Simulation summary

| formula | space group | theory | result | measured |
|---|---|---|---|---|
| Ba$_5$Ru$_2$O$_9$Br$_2$ | P6$_3$/mmc, hexagonal | HSE | electronic permittivity 3.71; refractive index 1.93; birefringence 0.062; reflectance below the gap 0.100; electronic polarisability 43.3 Å³ per formula unit | - |
| KHgSbS3 | C2/c | HSE | electronic permittivity 5.65; refractive index 2.38; birefringence 0.120; reflectance below the gap 0.166; electronic polarisability 23.0 Å³ per formula unit | - |
| Ga2Te5 | C2/m | r2SCAN and r2SCAN+rVV10 | electronic permittivity 12.2; ionic permittivity 18.2; refractive index 3.50; birefringence 1.150; reflectance below the gap 0.309; electronic polarisability 42.2 Å³ per formula unit | - |
| Sr$_3$Al$_2$HfO$_8$ | P$\bar{3}$m1, trigonal | HSE | electronic permittivity 3.30; refractive index 1.82; birefringence 0.031; reflectance below the gap 0.084; electronic polarisability 20.1 Å³ per formula unit | - |
| CaTaNbO$_6$ | P$\bar{3}$1c, trigonal | HSE | electronic permittivity 3.92; refractive index 1.98; birefringence 0.338; reflectance below the gap 0.108; electronic polarisability 14.1 Å³ per formula unit | - |
| AlBS3 | Cmc21 | r2SCAN and r2SCAN+rVV10 | electronic permittivity 5.54; ionic permittivity 2.81; refractive index 2.35; birefringence 0.320; reflectance below the gap 0.163; electronic polarisability 12.0 Å³ per formula unit | - |
| BaW$_2$TeO$_9$ | P2$_1$, monoclinic | r²SCAN | electronic permittivity 4.16; ionic permittivity 14.9; refractive index 2.04; birefringence 0.115; reflectance below the gap 0.117; electronic polarisability 22.5 Å³ per formula unit | - |
| Sr4Cr3O10 | I4/mmm | r2SCAN+U and HSE06 | electronic permittivity 5.65; ionic permittivity 25.1; refractive index 2.38; birefringence 0.137; reflectance below the gap 0.166; electronic polarisability 29.4 Å³ per formula unit | - |
| SrGa$_2$P$_2$ | R$\bar{3}$m, rhombohedral | r²SCAN | electronic permittivity 10.7; ionic permittivity 5.32; refractive index 3.28; birefringence 0.142; reflectance below the gap 0.283; electronic polarisability 20.4 Å³ per formula unit | - |
| strontium boroarsenate | P3$_1$21, trigonal | HSE | electronic permittivity 2.83; refractive index 1.68; birefringence 0.029; reflectance below the gap 0.065; electronic polarisability 9.03 Å³ per formula unit | - |
| Sn$_5$O$_2$(PO$_4$)$_2$ | P$\bar{1}$, triclinic | r²SCAN | electronic permittivity 3.91; ionic permittivity 6.10; refractive index 1.98; birefringence 0.081; reflectance below the gap 0.108; electronic polarisability 35.0 Å³ per formula unit | - |
| SrCaAl4O8 | Imm2 | HSE | electronic permittivity 2.77; refractive index 1.66; birefringence 0.018; reflectance below the gap 0.062; electronic polarisability 15.7 Å³ per formula unit | - |
| sodium metasilicate | Cmc2$_1$, orthorhombic | HSE | electronic permittivity 2.27; refractive index 1.51; birefringence 0.016; reflectance below the gap 0.041; electronic polarisability 5.44 Å³ per formula unit | refractive index = 1.52 (orthorhombic, single listed value) |
| BaSr$_3$F$_8$ | Pm$\bar{3}$m, cubic | HSE | electronic permittivity 2.13; refractive index 1.46; birefringence 0.000; reflectance below the gap 0.035; electronic polarisability 13.4 Å³ per formula unit | - |
| Cu$_2$HgSiSeS$_3$ | Cm, monoclinic | r²SCAN | electronic permittivity 8.92; ionic permittivity 4.93; refractive index 2.99; birefringence 0.207; reflectance below the gap 0.248; electronic polarisability 27.7 Å³ per formula unit | - |
| Mg$_3$TeSe$_2$ | Cc, monoclinic | r2SCAN and r2SCAN+rVV10 | electronic permittivity 4.54; ionic permittivity 2.40; refractive index 2.13; birefringence 0.003; reflectance below the gap 0.131; electronic polarisability 21.9 Å³ per formula unit | - |